Computed values

* orthorhombic Zr₃WRu₂Si₃ [Amm2]: PET-OMAD-S (machine-learned potential) (remark: without LO-TO splitting) highest optical phonon frequency at Γ 411 cm-1
* monoclinic InGaSeTe [C2]: MACE-MPA-0 (machine-learned potential) (remark: without LO-TO splitting) highest optical phonon frequency at Γ 221 cm-1
* monoclinic Cd₃HgS₂Se₂ [Cm]: Stillinger-Weber (force field) (remark: without LO-TO splitting) highest optical phonon frequency at Γ 363 cm-1
* cubic AuAgIn [F-43m]: PET-OMat-S (machine-learned potential) (remark: without LO-TO splitting) highest optical phonon frequency at Γ 123 cm-1